Calculated properties

## yttrium niobate (I4$_{1}$/amd), +1.5% shear, axes [100] and [001]
GGA-PBEsol results
static relative permittivity: 13.1

## Al2 Ga1 N6 Sc3 (P3m1)
r²SCAN results
static relative permittivity: 11.5

## paraelectric barium monoaluminate, +3.6% shear, axes [1$\bar{1}$00] and [0001]
r2SCAN+D3(BJ)-ATM results
static relative permittivity: 10.9

## Mg1 Te4 Zn3 (Pm)
GGA-PBEsol results
remark: doubtful
static relative permittivity: 10.4

## Ni1 O6 Se1 Sr1 (P312), external pressure of 4 GPa
LDA results
remark: doubtful
static relative permittivity: 10.4

## silver thiogallate (C2/m)
GGA-PBEsol results
remark: doubtful: it relaxed to a cell whose proportions differ from the given one's by over 8%
static relative permittivity: 13.3
measured: AgGaS2 (chalcopyrite, I-42d): static permittivity = 8.37

## Br1 Cl2 F4 I1 K4 (Amm2), under biaxial strain of -1.5% in the (001) plane
r²SCAN results
static relative permittivity: 6.9

## H1 I2 K1 (I4/mcm), under biaxial strain of +3% in the (001) plane
r²SCAN results
static relative permittivity: 11.5